Computed values

At the EAM (force field) level, Co₅NiPt₂ (space group #38) shows a mixing enthalpy with respect to Cmmm Co₅Pt₃ and Cmmm Co₅Ni₃ of -11.90 meV per atom.